Computed values

DFT (r2SCAN) gives CoGaU [#189] a field gradient Vzz (Ga) of -3.83 ×10²¹ V/m², a field gradient's asymmetry (Ga) of 0.26, a quadrupole coupling size (Ga) of 15.8 MHz and a highest NQR line (Ga) of 8.00 MHz.

r²SCAN+U gives Li3MnRuO6 [C2] a field gradient Vzz (Mn) of 0.72 ×10²¹ V/m², a field gradient's asymmetry (Mn) of 0.12, a quadrupole coupling size (Mn) of 5.78 MHz, a highest NQR line (Mn) of 1.73 MHz, a field gradient Vzz (Ru) of 3.44 ×10²¹ V/m² and a field gradient's asymmetry (Ru) of 0.40.